r²SCAN with HSE06 band edges gives a substitutional C impurity at the N site (CN) in ordered Sc₀.₁₂₅Ga₀.₈₇₅N (#8) (site 2a at 0.69 0 0.0, in the growth that favours it most) (remark: further charges may be stable) a defect formation energy ΔHD,q (q = +3, EF = EV) of 1.14 eV.

r²SCAN with HSE06 band edges predicts that a Zr monovacancy (VZr) in ordered Hf₀.₅Zr₀.₅O₂ (#4) (in the growth that favours it most) has a defect formation energy ΔHD,q (q = +1, EF = EV) of 5.74 eV, a defect formation energy ΔHD,q (q = 0, EF = EV) of 6.79 eV, a defect formation energy ΔHD,q (q = -1, EF = EV) of 8.15 eV, a defect formation energy ΔHD,q (q = -2, EF = EV) of 9.87 eV, a defect formation energy ΔHD,q (q = -3, EF = EV) of 11.60 eV and a defect formation energy ΔHD,q (q = -4, EF = EV) of 13.45 eV.

r²SCAN with HSE06 band edges gives Cl on O's site in orthorhombic LaYO3 (Pnma) (site 8d at 0.19 0.57 0.69, in the growth that favours it most) a defect formation energy ΔHD,q (q = +1, EF = EV) of -2.48 eV and a defect formation energy ΔHD,q (q = -1, EF = EV) of 8.26 eV.

r²SCAN with HSE06 band edges predicts that a substitutional N impurity at the O site (NO) in lithium scandate (LiScO₂) (#141) (in the growth that favours it most) has a defect formation energy ΔHD,q (q = +2, EF = EV) of -0.48 eV.

r²SCAN with HSE06 band edges gives a substitutional Nb impurity at the Hf site (NbHf) in ordered Hf₀.₇₅Zr₀.₂₅O₂ (#1) (site 1a at 0 0.5 0.44, in the growth that favours it most) a defect formation energy ΔHD,q (q = +1, EF = EV) of -3.44 eV, a defect formation energy ΔHD,q (q = 0, EF = EV) of 0.52 eV and a defect formation energy ΔHD,q (q = -1, EF = EV) of 4.89 eV.

r²SCAN with HSE06 band edges gives a substitutional Sb impurity at the W site (SbW) in W₂O₃(PO₄)₂ (#62) (site 4c at 0.2 0.25 0.6, in the growth that favours it most) a defect formation energy ΔHD,q (q = +1, EF = EV) of 0.86 eV, a defect formation energy ΔHD,q (q = 0, EF = EV) of 2.20 eV and a defect formation energy ΔHD,q (q = -1, EF = EV) of 4.92 eV.

r²SCAN with HSE06 band edges gives a Mo interstitial (Moᵢ) in magnesium molybdenum nitride (Mg₃MoN₄) (#31) (in equilibrium with the phases into which the crystal would decompose) (remark: further charges may be stable) a defect formation energy ΔHD,q (q = +6, EF = EV) of -1.84 eV, a defect formation energy ΔHD,q (q = +5, EF = EV) of -1.89 eV, a defect formation energy ΔHD,q (q = +4, EF = EV) of -1.91 eV and a defect formation energy ΔHD,q (q = +3, EF = EV) of -0.73 eV.

r²SCAN with HSE06 band edges gives a substitutional La impurity at the Ba site (LaBa) in barium indium oxide (BaIn₂O₄) (#11) (in the growth that favours it most) (remark: further charges may be stable) a defect formation energy ΔHD,q (q = +1, EF = EV) of -2.09 eV and a defect formation energy ΔHD,q (q = 0, EF = EV) of 1.58 eV.